Simulation summary

1. BBB on the Si-terminated (10-12) surface of TaSi2: rev-vdW-DF2 (remark: the surface itself rearranges) d_min(B–Si), adsorbate B to surface Si 2.01 Å, d_min(B–Ta), adsorbate B to surface Ta 2.25 Å, length of the longest B-B bond within the adsorbed species 1.79 Å